DFT results

Crystal	Space group	System	Method	Remark	Result
Hf1 O4 Pb2	#166	-	r2SCAN+U	-	compression modulus 29 GPa
CrRh2Ir4	P-31m	-	r2SCAN	-	mass density 17.57 g cm⁻³; decomposition energy (negative if stable) 80 meV/atom; E_coh 6.20 eV/atom; D(EF) 1.00 per eV per atom
Ru2SnP2	I4/mmm	-	r2SCAN	on (001)	zero-charge potential computed with the r²SCAN functional -0.27 V; area-specific electrochemical double-layer capacitance at the r2SCAN level 15.3 μF/cm²
B30 Co1 Nb14	#191	-	r2SCAN	-	V/N 9.2 A^3/atom
Fe1 Tc1 Ti2(102) surface	#123	-	r2SCAN	-	surface energy σ 2.47 J/m²
N2 Y3	#166	-	r2SCAN+rVV10	-	G-modulus 50 GPa; Young modulus 128 GPa
K3Au2In5	Ibam	interstitial H	r2SCAN	in a cell of 20 atoms	H binding energy (one added atom) -0.12 eV; volume change on inserting one H atom -2.0 Å^3
Cl2 S2 Ta1	#2	-	G0W0 with spin-orbit coupling	-	calculated bandgap energy 3.12 eV
Na3 O4 Pt1	#13	-	r2SCAN	-	V/N 11.6 A^3/atom
LiZnSnSbO6	R3	-	DD-r2SCANH with spin-orbit coupling	-	lowest direct band-to-band transition energy minus band gap in DD-r2SCANH 0.16 eV
scheelite-type AgReO4	-	-	r2SCAN	-	calculated bandgap energy 2.45 eV
Ag8 Au2 Br30 Te5	#2	-	r2SCAN	-	V/N 32.1 A^3/atom
Ba1 Cu1 Se3 Y1	#11	-	HSE06	-	calculated Eg (direct) 1.50 eV
As3 Cs1 Zn4	#123	-	r2SCAN	-	electronic part of the relative permittivity at the r²SCAN level 9.83
Ba3 Bi7 Pt2(110) surface	#10	-	r2SCAN+rVV10	perhaps lowered by a distortion	surface energy σ 0.52 J/m²
Fe1 Pt1(213) surface	#141	-	r2SCAN	-	work function φ 4.69 eV
Li2HfVO4	I-4m2	-	r2SCAN+U	-	G-modulus 108 GPa; Young modulus 256 GPa
ordered InAs0.5P0.5	#122	-	r2SCAN+rVV10	-	G-modulus 31 GPa; Young modulus 81 GPa
Ba1 Nd4 Os5 Si15	#79	-	r2SCAN	-	mass density 7.59 g cm⁻³; decomposition energy (negative if stable) 66 meV/atom; D(EF) 0.32 per eV per atom
C53 Si1(110) surface	#216	-	r2SCAN	-	work function φ 4.77 eV
Ba2 O7 Ra2	#129	-	HSE06	-	calculated Eg (direct) 3.34 eV; calculated Eg (with SOC) 3.04 eV; mass density 6.92 g cm⁻³; decomposition energy (negative if stable) 11 meV/atom
Bi2 Mg5 Te2	#122	point defect H_{i}	r2SCAN+rVV10, against HSE06's band edges	-	donor ionisation energy (EC − ED) 1.00 eV; acceptor ionization energy ΔEA from the valence band edge 0.58 eV; min(ET − EV, EC − ET) for the deepest defect level 0.58 eV; formation energy of interstitial H⁺ with the Fermi level at the valence band maximum 0.90 eV
C2 Lu2 O7	#84	-	r2SCAN+rVV10	-	formation enthalpy -2.54 eV/atom
B6 Ba6 Na1 Nb1 O18(3-2-12) surface	#148	-	band alignment in G0W0 (on r2SCAN's bands)	about 1.8 eV less on a face of like energy	ionisation energy of the most stable surface (G₀W₀) 7.42 eV; depth of the G0W0 conduction band minimum below the vacuum level at the most stable surface 1.98 eV
Tl8Al4Si2Te3Se11	P1	-	G₀W₀@r2SCAN	-	calculated electronic energy gap Eg in the G0W0 approximation 1.62 eV
Ge5 Sn1(-121) surface	#2	-	r2SCAN+rVV10	-	surface energy σ 1.13 J/m²
La3 O1 Si2(010) surface	#15	-	r2SCAN	-	work function φ 2.55 eV
Hg1 La2 N10 Y8	#139	-	r2SCAN	-	V/N 16.3 A^3/atom
Cu3 Li1 Pt5	#47	-	r2SCAN	-	total magnetic moment per atom 0.00 Bohr magnetons per atom
Co4 I7 Pd1 Si4 Y8	#160	-	r2SCANh	-	mass density 5.06 g cm⁻³; decomposition energy (negative if stable) 78 meV/atom
ScHgB	R-3m	-	r2SCAN	-	formation enthalpy -0.56 eV/atom
Al1 Fe2 Ru1 Sc2	#63	-	r2SCAN	-	G-modulus 57 GPa; Young modulus 148 GPa